Calculated properties

At the LAK level, GeSiCSn (P3m1) (remark: doubtful: it includes the strain energy of another functional's geometry) shows a formation enthalpy of 0.41 eV atom⁻¹. At the TPSS level, CsYLuF7 (Amm2) (remark: doubtful: it includes the strain energy of another functional's geometry) shows a formation enthalpy of -3.89 eV atom⁻¹. According to PET-MAD-S 1.6 (machine-learned potential), AlBN2 (P-4m2) has a formation enthalpy of -1.21 eV atom⁻¹. According to MACE-MPA-0 (machine-learned potential), TiPtSSe3 (P3m1) (remark: doubtful: it includes the strain energy of another functional's geometry) has a formation enthalpy of -0.71 eV atom⁻¹.